First-principles data

Compound & Symmetry & Functional & Result \\
\hline
ZnInGaTeSe3 & P1 & r2SCAN+rVV10 & rms vibrational amplitude of zinc along a single axis at T = 298 K 0.121 Å; rms vibrational amplitude of indium along a single axis at T = 298 K 0.112 Å; rms vibrational amplitude of gallium along a single axis at T = 298 K 0.113 Å; rms vibrational amplitude of tellurium along a single axis at T = 298 K 0.108 Å; rms vibrational amplitude of selenium along a single axis at T = 298 K 0.110 Å \\
SrTiTeO$_{6}$ & P312 & DFT (r2SCAN) & rms vibrational amplitude of strontium along a single axis at T = 298 K 0.090 Å; rms vibrational amplitude of titanium along a single axis at T = 298 K 0.079 Å; rms vibrational amplitude of tellurium along a single axis at T = 298 K 0.067 Å; rms vibrational amplitude of oxygen along a single axis at T = 298 K 0.089 Å \\
Ag$_{2}$MgCr$_{2}$O$_{8}$ & Amm2 & DFT (r2SCAN) & rms vibrational amplitude of silver along a single axis at T = 298 K 0.130 Å; rms vibrational amplitude of magnesium along a single axis at T = 298 K 0.141 Å; rms vibrational amplitude of chromium along a single axis at T = 298 K 0.116 Å; rms vibrational amplitude of oxygen along a single axis at T = 298 K 0.150 Å \\
Ba$_{2}$ScGaS$_{5}$ & Cmc2$_{1}$ & r2SCAN+rVV10 & rms vibrational amplitude of barium along a single axis at T = 298 K 0.100 Å; rms vibrational amplitude of scandium along a single axis at T = 298 K 0.092 Å; rms vibrational amplitude of gallium along a single axis at T = 298 K 0.098 Å; rms vibrational amplitude of sulfur along a single axis at T = 298 K 0.098 Å \\
chalcopyrite BeGeAs$_{2}$ & - & DFT (r2SCAN) & rms vibrational amplitude of beryllium along a single axis at T = 298 K 0.091 Å; rms vibrational amplitude of germanium along a single axis at T = 298 K 0.078 Å; rms vibrational amplitude of arsenic along a single axis at T = 298 K 0.077 Å \\
AgZn$_{2}$MnSe$_{4}$ & I$\bar{4}$2m & DFT (r2SCAN) & rms vibrational amplitude of silver along a single axis at T = 298 K 0.165 Å; rms vibrational amplitude of zinc along a single axis at T = 298 K 0.137 Å; rms vibrational amplitude of manganese along a single axis at T = 298 K 0.130 Å; rms vibrational amplitude of selenium along a single axis at T = 298 K 0.126 Å \\
Mg$_{2}$FeRuO$_{6}$ & R3 & r2SCAN+U & rms vibrational amplitude of magnesium along a single axis at T = 298 K 0.071 Å; rms vibrational amplitude of iron along a single axis at T = 298 K 0.063 Å; rms vibrational amplitude of ruthenium along a single axis at T = 298 K 0.052 Å; rms vibrational amplitude of oxygen along a single axis at T = 298 K 0.070 Å \\
Tl$_{3}$AsS$_{3}$ & R3m & r2SCAN+rVV10 & rms vibrational amplitude of thallium along a single axis at T = 298 K 0.184 Å; rms vibrational amplitude of arsenic along a single axis at T = 298 K 0.132 Å; rms vibrational amplitude of sulfur along a single axis at T = 298 K 0.162 Å \\
SnHPO$_{3}$ & Cc & r2SCAN+rVV10 & rms vibrational amplitude of tin along a single axis at T = 298 K 0.114 Å; rms vibrational amplitude of hydrogen along a single axis at T = 298 K 0.177 Å; rms vibrational amplitude of phosphorus along a single axis at T = 298 K 0.100 Å; rms vibrational amplitude of oxygen along a single axis at T = 298 K 0.123 Å \\
BaBiAsO$_{6}$ & P312 & DFT (r2SCAN) & rms vibrational amplitude of barium along a single axis at T = 298 K 0.096 Å; rms vibrational amplitude of bismuth along a single axis at T = 298 K 0.074 Å; rms vibrational amplitude of arsenic along a single axis at T = 298 K 0.074 Å; rms vibrational amplitude of oxygen along a single axis at T = 298 K 0.097 Å \\
SrAg$_{2}$GeS$_{4}$ & I222 & DFT (r2SCAN) & rms vibrational amplitude of silver along a single axis at T = 298 K 0.159 Å; rms vibrational amplitude of strontium along a single axis at T = 298 K 0.131 Å; rms vibrational amplitude of germanium along a single axis at T = 298 K 0.098 Å; rms vibrational amplitude of sulfur along a single axis at T = 298 K 0.115 Å \\
Cu$_{2}$Sc$_{2}$Ge$_{4}$O$_{13}$ & P2$_{1}$/m & DFT (r2SCAN) & rms vibrational amplitude of copper along a single axis at T = 298 K 0.096 Å; rms vibrational amplitude of scandium along a single axis at T = 298 K 0.071 Å; rms vibrational amplitude of germanium along a single axis at T = 298 K 0.072 Å; rms vibrational amplitude of oxygen along a single axis at T = 298 K 0.098 Å \\
Cu$_{2}$ZnGeTeS$_{3}$ & Cm & DFT (r2SCAN) & rms vibrational amplitude of copper along a single axis at T = 298 K 0.122 Å; rms vibrational amplitude of zinc along a single axis at T = 298 K 0.110 Å; rms vibrational amplitude of germanium along a single axis at T = 298 K 0.087 Å; rms vibrational amplitude of tellurium along a single axis at T = 298 K 0.093 Å; rms vibrational amplitude of sulfur along a single axis at T = 298 K 0.093 Å \\
Ge$_{2}$TeSe & Pm & r2SCAN+rVV10 & rms vibrational amplitude of germanium along a single axis at T = 298 K 0.119 Å; rms vibrational amplitude of tellurium along a single axis at T = 298 K 0.100 Å; rms vibrational amplitude of selenium along a single axis at T = 298 K 0.119 Å \\
MnGa$_{2}$SeS$_{3}$ & P1 & DFT (r2SCAN) & rms vibrational amplitude of manganese along a single axis at T = 298 K 0.114 Å; rms vibrational amplitude of gallium along a single axis at T = 298 K 0.102 Å; rms vibrational amplitude of selenium along a single axis at T = 298 K 0.104 Å; rms vibrational amplitude of sulfur along a single axis at T = 298 K 0.105 Å \\
Mg$_{2}$MnTaO$_{6}$ & P1 & r2SCAN+U & rms vibrational amplitude of magnesium along a single axis at T = 298 K 0.074 Å; rms vibrational amplitude of manganese along a single axis at T = 298 K 0.060 Å; rms vibrational amplitude of tantalum along a single axis at T = 298 K 0.055 Å; rms vibrational amplitude of oxygen along a single axis at T = 298 K 0.072 Å \\
GeAsS & Pnna & r2SCAN+rVV10 & rms vibrational amplitude of germanium along a single axis at T = 298 K 0.107 Å; rms vibrational amplitude of arsenic along a single axis at T = 298 K 0.109 Å; rms vibrational amplitude of sulfur along a single axis at T = 298 K 0.131 Å \\
AgZn2GaSe4 & Pm & DFT (r2SCAN) & rms vibrational amplitude of silver along a single axis at T = 298 K 0.189 Å; rms vibrational amplitude of zinc along a single axis at T = 298 K 0.129 Å; rms vibrational amplitude of gallium along a single axis at T = 298 K 0.110 Å; rms vibrational amplitude of selenium along a single axis at T = 298 K 0.119 Å \\
TiV$_{3}$O$_{8}$ & P1 & r2SCAN+U & rms vibrational amplitude of titanium along a single axis at T = 298 K 0.061 Å; rms vibrational amplitude of vanadium along a single axis at T = 298 K 0.061 Å; rms vibrational amplitude of oxygen along a single axis at T = 298 K 0.082 Å \\
In$_{2}$CrVO$_{6}$ & R3 & r2SCAN+U & rms vibrational amplitude of indium along a single axis at T = 298 K 0.065 Å; rms vibrational amplitude of chromium along a single axis at T = 298 K 0.058 Å; rms vibrational amplitude of vanadium along a single axis at T = 298 K 0.060 Å; rms vibrational amplitude of oxygen along a single axis at T = 298 K 0.073 Å \\